Calculated properties

TiSi2 in Fddd, randomly placed Ga atoms on Si sites, 11.9 per 100 lattice sites, or 18% of the Si sites
functional: PBEsol
root-mean-square displacement of the atoms from their lattice sites: 0.05 Å
largest principal strain against the perfect crystal at equal volume (in any cell, uncertain by up to 2 points): 0.2 %